Calculated properties

At the SevenNet-0 (machine-learned potential) level, K4NaCuSb2 [R-3m] shows a volume of 34 Å³/atom.
At the GGA-PBE level, a (11-20)-oriented surface of rhombohedral Ti<sub>2</sub>CN [R-3m, #166] (7.6 Å thick film) shows a near-Fermi-level density of states (DOS, window half-width ≈ 0.2 eV) of 0.350 states/eV per atom.
At the PET-OMat-S+D3(BJ) (machine-learned potential) level, rhombohedral BiSbSe<sub>3</sub> [R3m, #160] shows a ΔE<sub>f</sub> of -0.3 eV per atom.
At the r2SCAN+D4 level, the (11-20) surface of Cd2PCl [R3m] (4.3 Å film) shows an E<sub>vac</sub> − E<sub>VBM</sub> of 5.9 eV.